Within r2SCAN on HSE06 geometries, the Ga_i defect in IGZO (InGaZnO4) (P2/m, #10) (spin-1/2 centre with charge +2 and pseudo-Cs symmetry, Ga/Zn row-ordered structure) (remark: this charge is never the stable one) is found to have a net spin on all the Ga atoms of 0.17 electrons, a net spin on all the In atoms of 0.21 electrons, a net spin on all the O atoms of 0.59 electrons and a net spin on all the Zn atoms of 0.03 electrons.